Computed values

DD-r²SCAN run on monoclinic Ga₂O₃, phosphorus substituting for oxygen (P_O), oxygen site having 4 gallium neighbours, mean distance 2.01 Å, excess of spin-up over spin-down worth 1 μB at charge +4 and 0 μB at charge +3 (remark: it has rearranged away from the named sites; one charge is never the lowest (negative U); the same atoms are lower as another defect; an unsure charge correction; such values missed their lab check) finished: reorganisation energy λ for q = +4, starting at the q = +3 equilibrium geometry = 1.40 eV, reorganisation energy λ for q = +3, starting at the q = +4 equilibrium geometry = 1.97 eV